DFT results

When Sb replacing Te in a sheet of WTe2 (12.5% Sb-doped, at an in-plane biaxial strain of +1%) is calculated with PBEsol (remark: doubtful), the WF is 4.74 eV. We ran optB88-vdW on neutral interstitial O in PbRu3O8 (space group Cmmm, orthorhombic) (24-atom supercell, elemental reference states) and found that its formation energy E_f is 0.84 eV.